PBEsol ΔSCF on r²SCAN+rVV10 geometries run on clean (0001) surface of cobalt, surface Co atom (bonded to 9 Co, and to Br of the adsorbate; level with the adsorbate-free surface's top heavy atom; one of 6 alike) beside intact adsorbed HfBr4, adsorbed at an areal density of 1.19/nm² (remark: its lab check passed, but had no case like this; its calibration, in a metal, may not carry over; about the mean of a spin-split line) finished: Co 2p3/2 core-level binding energy (CLBE, Fermi-level reference, aligned to one measured peak) = 778.14 eV